Crystal, Case, Theory, Remark, "E_B(Cl 2p3/2) (adsorbate-free surface E_vac = 0, calibrated to one experimental line) [eV]"
non-crystalline HfO₂ carrying 6.7 OH per nm² of surface, "Cl atom (bonded to S; accepting an H bond from O; one of 2 alike) of intact adsorbed SOCl2, 0.84 nm⁻² coverage", HSE06 ΔSCF on r²SCAN+rVV10 geometries, "its lab check passed, but had no case like this; one small patch, and a learned potential made the glass; at best metastable, as a reacted form is lower; less sure, as electrons probably drifted into a level that the hole pulls down", 204.63